Q: What does RPA@r2SCAN give for trigonal H6InNaRu in P312 (remark: doubtful: it includes the strain energy of another functional's geometry)?
A: The formation energy is -0.06 eV per atom.

Q: What does LDA give for monoclinic O4Pb3 in P21/c?
A: The formation energy is -1.17 eV per atom.
As measured, O4Pb3 (tetragonal, P42/mbc) has a formation enthalpy of -734.7 kJ/mol (298 K).

Task: estimate the GGA-PBEsol result for tetragonal AgPd2Sn in P4/mmm.
Answer: formation energy -0.33 eV per atom

Q: What does vdW-DF give for orthorhombic AuPtSi4Sr2Zn2 in C222?
A: The formation energy is -0.51 eV per atom.

Q: What does optB88-vdW give for Cd4S3Se in Cm (remark: doubtful: it includes the strain energy of another functional's geometry)?
A: The formation energy is -0.69 eV per atom.

Task: estimate the SevenNet-l3i5 (machine-learned potential) result for monoclinic Au4V in C2/m.
Answer: formation energy 0.01 eV per atom

Task: estimate the GGA-PBEsol result for tetragonal GaInOs in I4mm.
Answer: formation energy 0.14 eV per atom

Q: What does vdW-DF-cx give for triclinic Br3Hf2ISe4 in P1 (remark: doubtful: it includes the strain energy of another functional's geometry)?
A: The formation energy is -1.24 eV per atom.

Q: What does r2SCAN+rVV10 give for Hf2CCd in R3m (remark: doubtful: it includes the strain energy of another functional's geometry)?
A: The formation energy is -0.66 eV per atom.

Q: What does r²SCAN give for SrMgAu2In2 in P-3m1?
A: The formation energy is -0.59 eV per atom.

Q: What does HSE give for Hf2CB in I41/amd (remark: doubtful: it includes the strain energy of another functional's geometry)?
A: The formation energy is -0.73 eV per atom.

Q: What does PET-OMat-S (machine-learned potential) give for cubic Cu4NiZr in F-43m?
A: The formation energy is -0.14 eV per atom.

Q: What does GGA-PBEsol give for trigonal Al2LaSi2 in P-3m1?
A: The formation energy is -0.43 eV per atom.

Task: estimate the r2SCAN+SOC result for tetragonal HfNNb2 in P4/nmm.
Answer: formation energy -0.90 eV per atom

Q: What does r²SCAN give for tetragonal S4SnZn2 in I-42m?
A: The formation energy is -0.75 eV per atom.

Task: estimate the LDA result for trigonal F6NaRu in P312.
Answer: formation energy -2.23 eV per atom

Q: What does vdW-DF-C09 give for orthorhombic As4In5N in Imm2?
A: The formation energy is -0.12 eV per atom.

Q: What does r2SCAN-L give for tetragonal Si4Ta4TiZr3 in I4mm?
A: The formation energy is -0.62 eV per atom.

Q: What does r²SCAN give for cubic Cu4LiZr in F-43m?
A: The formation energy is -0.11 eV per atom.

Q: What does MACE-MPA-0 (machine-learned potential) give for Ta4NbVC3 in P3m1?
A: The formation energy is -0.58 eV per atom.

Task: estimate the OFR2 result for monoclinic Ge2Si2TaTi in C2 (remark: doubtful: it includes the strain energy of another functional's geometry).
Answer: formation energy -0.37 eV per atom

Task: estimate the HSE result for tetragonal NbTi3Zn2 in P4/mmm.
Answer: formation energy -0.08 eV per atom

Task: estimate the PET-OMAD-S (machine-learned potential) result for In3P2As in Pmn21.
Answer: formation energy -0.20 eV per atom

Q: What does PET-MAD-S 1.6 (machine-learned potential) give for tetragonal GaHfRh4Zn2 in P4/mmm?
A: The formation energy is -0.79 eV per atom.